Calculated properties

Q: What does r2SCAN+rVV10 give for NiBTe3 [P-3]?
A: The theoretical density is 6.69 g/cm3, the decomposition energy (negative if stable) is 114 meV atom⁻¹, the cohesive energy per atom is 3.78 eV per atom and the N(EF) is 0.37 per eV per atom.

Task: estimate the r²SCAN result for Sn4Si [No. 147].
Answer: net magnetization 0.0 μ_B/atom